Q: What does vdW-DF-cx give for a neutral Cu vacancy (VCu) in Li5CuO4 [C2/m, #12] (40-atom simulation cell)?
A: The total spin moment per cell is 3 μ_B and the largest atomic spin magnetic moment is 0.521 μ_B.

Q: What does HSE06 give for substitutional Ti on the Sn site (TiSn) in stannite-type CCdTS (1-in-4 replacement)?
A: The unit cell dimension a is 5.601 Å, the c-axis lattice parameter is 10.84 Å, the average nearest-neighbor distance at the 4-coordinate dopant site is 2.285 Å and the atomic volume change ΔΩ/Ω0 is -1.300 %.

Task: estimate the HSE06 result for a neutral H vacancy in Ti3SnH [Pm-3m] (35-atom cell).
Answer: density of states within about 0.4 eV of the Fermi energy 0.702 states/eV per atom

Q: What does HSE06 give for a neutral Pb vacancy (next to 3 Se and 3 Te) in Pb8SSe3Te4 [R-3m] (32-atom cell, from the pure elements) (remark: doubtful: it includes the strain energy of another functional's geometry)?
A: The energy of formation is 2.59 eV.

Task: estimate the HSE06 result for substitutional Cs on the K site (CsK) in KAs2 [C2/m, #12] (1-in-12 replacement) (remark: doubtful: it includes the strain energy of another functional's geometry).
Answer: ΔE_sub 0.08 eV

Task: estimate the r²SCAN+D4 result for the (101) surface of rutile MgF2 [P42/mnm] (12.8 Å film).
Answer: valence band maximum below the vacuum level 8.81 eV

Task: estimate the HSE06 result for Au2AgZn4 (10-11) [R-3m, #166] (film thickness 11.1 Å).
Answer: E_vac − EF 3.98 eV

Q: What does r²SCAN+D3(BJ) give for a sheet of HfSnSe4 [P21/m] (1 layer)?
A: The electron affinity (EA) is 5.18 eV.

Q: What does HSE06 give for BaIr2PdGa4 (11-20) [R-3m, #166] (film thickness 4.3 Å)?
A: The density of states within about 0.2 eV of the Fermi energy is 0.474 states/eV per atom.

Task: estimate the r²SCAN+rVV10 result for substitutional Mg on the Ag site (MgAg) (next to 12 Ag) in NiAg7 [Fm-3m, #225] (1-in-28 replacement).
Answer: density of states within about 0.4 eV of the Fermi energy 0.337 states/eV per atom

Task: estimate the r²SCAN+rVV10 result for substitutional Cd on the Ga site (CdGa) (site 1 of 4) in Ga6P5Sb [Cm, #8] (1-in-18 replacement).
Answer: ΔE_sub 1.20 eV

Task: estimate the BEEF-vdW result for BaIrNiZn (11-20) [R3m, #160] (film thickness 4.3 Å).
Answer: density of states within about 0.2 eV of the Fermi energy 0.735 states/eV per atom

Q: What does HSE06 give for V5MoMn4 (110) [P4/mmm, #123] (film thickness 8.1 Å) (remark: doubtful: it includes the strain energy of another functional's geometry)?
A: The surface energy per unit area is 3.48 J/m².

Q: What does HSE06 give for Ni4CuAl5 (101) [P4/mmm, #123] (film thickness 8.5 Å) (remark: doubtful: it includes the strain energy of another functional's geometry)?
A: The surface energy per unit area is 2.28 J/m².

Q: What does r²SCAN give for Ca4IrPt [C2/c, #15]?
A: The density of states within about 0.4 eV of the Fermi energy is 0.419 states/eV per atom.

Q: What does PBEsol give for S substituting for N (next to 1 Ta and 5 Zr) in Zr5TaN6 [Pm] (1 in 12)?
A: The density of states within about 0.4 eV of the Fermi energy is 0.345 states/eV per atom.